{"compound": "the gas-phase dissociation AlF3(CO) → AlF3 + CO", "method": "B2GP-PLYP-D3(BJ)//ωB97X-D3(BJ)", "remark": "not checked against measurements", "bond dissociation energy at 0 K [eV]": 0.61}
{"compound": "gas-phase dissociation Me2C=CH2 → CH3C(CH)CH3 + H", "system": "parent molecule: isobutene", "method": "CCSD(T)//ωB97X-D3(BJ)", "remark": "not checked against measurements", "bond dissociation energy at 0 K [eV]": 4.77}
{"compound": "dissociation of SiH₃O into SiH₃ and O in the gas phase", "system": "parent molecule: siloxy radical", "method": "r²SCAN-D4//ωB97X-D3(BJ)", "remark": "not checked against measurements", "bond dissociation energy at 0 K [eV]": 4.61}
{"compound": "Lu–H bond in gas-phase LuH", "method": "PBE0-D3(BJ)//ωB97X-D3(BJ)", "remark": "not checked against measurements; includes a large, rough spin-orbit shift; an atom's spin-orbit lowering may be too small", "bond dissociation energy at 0 K [eV]": 2.95}
{"compound": "the gas-phase dissociation La(iPr-fmd)2 → La(iPr-fmd) + iPr-fmd", "system": "iPr-fmd: N,N'-diisopropylformamidinato", "method": "r²SCAN-D4//ωB97X-D3(BJ)", "remark": "not checked against measurements; a ground state's spin is unsure", "bond dissociation energy at 0 K [eV]": 4.83}
{"compound": "the gas-phase dissociation NMe2Pr → CH2NMe2 + C2H5", "system": "parent molecule: N,N-dimethylpropylamine", "method": "PBE0-D3(BJ)//ωB97X-D3(BJ)", "remark": "not checked against measurements", "bond dissociation energy at 0 K [eV]": 3.20}
{"compound": "gas-phase dissociation AsH2(NMe2) → AsH2 + NMe2", "method": "ωB97M-V//ωB97X-D3(BJ)", "remark": "not checked against measurements", "bond dissociation energy at 0 K [eV]": 2.25}
{"compound": "gas-phase dissociation Mo(PhEt)(CO)2 → Mo(CO)2 + PhEt", "system": "PhEt: ethylbenzene", "method": "r²SCAN-D4//ωB97X-D3(BJ)", "remark": "not checked against measurements; a ground state's spin is unsure", "bond dissociation energy at 0 K [eV]": 2.93}